1. α-cristobalite SiO2(101) with 4.9 single silanols per nm², band of the bend of OH bonded to Hf and Si (the lower in wavenumber of 2 such; one mode per cell) at the reacting site before the step Hf-O-H* + AlMe3 → Hf-O-AlMe2* + CH4 (earlier: HfCl4 binds at O-H and loses Cl as HCl, then H2O replaces the grafted group's Cl with OH, releasing HCl (three times)), 1.6 nm² cell: r2SCAN+rVV10 (remark: not checked against measurements; less sure, as it couples to atoms that were held) IR intensity per cell from the dynamic dipole normal to the surface 17 km/mol
2. otherwise H-passivated (110) surface of Si, band of the Ge-H stretch of GeH3 bonded to Ge (mixed with the Si-H stretch of SiH bonded to three Si; 2 modes per cell) at the reacting site after the step Ge2H6(g) → GeH3* + GeH3* (at two bonded surface atoms (bare Ge and bare Ge)), 1.3 nm² cell: rev-vdW-DF2 (remark: not checked against measurements; the product may have lower forms) IR intensity per cell from the dynamic dipole normal to the surface 7.2 km/mol
3. hydroxylated m-HfO2(-111) with 2.3 terminal and 2.3 bridging OH groups per nm², band of the twist of CH2 bonded to Al and C (mixed with the rock of CH3 bonded to C; one mode per cell) at the reacting site after the step O-H* + AlEt3 → O-AlEt2* + C2H6, 1.3 nm² cell: r2SCAN+rVV10 (remark: not checked against measurements; the product may have lower forms) IR intensity per cell from the dynamic dipole normal to the surface 0.5 km/mol
4. bare (110)-oriented Mo, band of the symmetric Mo-C stretch of C bonded to Co, three Mo and O (mixed with the skeletal bend at C bonded to Co, three Mo and O; one mode per cell) at the reacting site after the step CoCp(CO)2 → Co(C5H5)(CO)* + CO*, 1.1 nm² cell: PBEsol (remark: not checked against measurements; the product may have lower forms) IR intensity per cell from the dynamic dipole normal to the surface 14 km/mol
5. β-Si3N4(0001) with 6.0 NH2/nm² and 6.0 NH/nm², band of the wag of NH2 bonded to Hf and Si (the lower in wavenumber of 2 such; one mode per cell) at the reacting site before the step N-HfCl2(NH2)* + NH3 → N-HfCl(NH2)2* + HCl (earlier: HfCl4 binds at N-H and loses Cl as HCl, then NH3 replaces the grafted group's Cl with NH2, releasing HCl), 1.5 nm² cell: PBEsol (remark: not checked against measurements) IR intensity per cell from the dynamic dipole normal to the surface 90 km/mol
6. amorphous InGaZnO4 surface with 6.9 OH groups per nm², band of the O-H stretch of OH bonded to Ga (one mode per cell) at the reacting site after the step O-SiH3* + H2O → O-SiH2(OH)* + H2 (earlier: SiH3(NiPr2) binds at O-H and loses NiPr2 as HNiPr2), 1.2 nm² cell: r2SCAN+rVV10 (remark: not checked against measurements; one small patch, and a learned potential made the glass; the product may have lower forms) IR intensity per cell from the dynamic dipole normal to the surface 2.6 km/mol
7. bare (0001)-oriented Ru, band of the C-C stretch of CH bonded to two C and two Ru (mixed with the Ru-C stretch of C bonded to two C and four Ru; bend of CH bonded to two C and two Ru; the lower in wavenumber of 2 such; one mode per cell) at the reacting site after the step RuCp2 → C10H9Ru* + H* (RuCp2 dissociates at a C-H bond of a ring), 1.0 nm² cell: PBEsol (remark: not checked against measurements; the product may have lower forms) IR intensity per cell from the dynamic dipole normal to the surface 1.4 km/mol